Aluminum-site rhodium in sapphire (alumina) (charge -2, spin 1, about C3 symmetry, nucleus: Al with 6 O at 1.81 to 2.08 Å, 2.75 Å from the atom with the most spin, mean of 3 alike) was studied in DD-PBE0 on HSE06 geometries, where its quadrupole coupling eQVzz/h of ²⁷Al equals -3.20 MHz and its net spin on the atom (in its Voronoi cell) equals -0.002 electrons.

Within PBEsol on HSE06 geometries, aluminum-site rhenium in wurtzite aluminum nitride (charge +2, spin 1, about C3v symmetry, nucleus: Al with 4 N at 1.86 to 1.95 Å, 3.19 Å from the atom with the most spin, mean of 6 alike) is found to have a quadrupole coupling eQVzz/h of ²⁷Al of 7.66 MHz and a net spin on the atom (in its Voronoi cell) of 0.012 electrons.